First-principles data

Crystal & Case & Theory & Remark & Result \\
\hline
elemental silicon-I & S(Si)-O(i) pair, charge +2, Cs symmetry, local vibrational mode: the highest of 2, an asymmetric Si-O-Si stretch & RPBE at r2SCAN's lattice & - & ω_harm (64-site cell, 1 k-point) 1075 cm^-1 \\
OH-terminated α-cristobalite SiO2(101) with 4.9 single Si-OH groups per nm² & band of the rock of CH3 bonded to O (2 modes per cell) at the reacting site after the step O-H* + Hf(MeCp)2Me(OMe) → O-Hf(MeCp)2(OMe)* + CH4, cell area 1.6 nm² & DFT (PBEsol) & such values missed their lab check in r2SCAN+rVV10; the product may have lower forms & intensity-weighted average harmonic wavenumber 1135 cm^-1 \\